DFT results

Calculations on LiAc$_2$Ge$_3$ in Fmmm, #69 with r2SCAN+rVV10 yield a modulus of rigidity of 46 GPa and a Young modulus of 111 GPa.

With r2SCAN, we obtain for the (100) Gd$_8$Al$_7$SbO$_{24}$ surface in P$\bar{1}$, #2 a surface formation energy of 1.17 J m-2.

Calculations on the (110) inverse Heusler Mn$_2$CoSi surface with r2SCAN yield an E$_{ad}$ of O using r²SCAN of -1.233 eV.

In experiments on SnSe2 (P-3m1), the formation enthalpy is -124.7 kJ/mol (298 K). Calculations on SnSe2 in P21/c with r2SCAN+rVV10 yield an enthalpy of formation of -0.36 eV/atom.